First-principles data

α-quartz SiO2(10-10) with 7.6 vicinal silanols per nm², after adsorbing 3.1 HCl per nm², 1.31 nm² supercell by r2SCAN+rVV10 -> valence band maximum of the slab's upper half relative to vacuum -8.40 eV, LUMO level of the upper half of the slab relative to vacuum -1.63 eV